Calculated properties

Calculations on the second transition state in the aqueous cleavage of the Ti-O bond of Ti(OH)3-OTi(OH)3 (a cluster model of TiO2) by H2PO4⁻ (3 further explicit waters, etchant at 1 mol/L, a path on which the metal first binds the new group; at this point: Ti-O breaks) with B3LYP-D4/C-PCM yield a Ti(central)–O(leaving) bond length of 2.785 Å and an imaginary-mode frequency νi (magnitude) of 84 1/cm. Calculations on Ti(OH)F2–OTi(OH)3 in an aqueous environment (pre-attack state, target bond denoted by the dash) with B3LYP-D4/C-PCM yield a Ti(central)–O(leaving) bond length of 1.766 Å.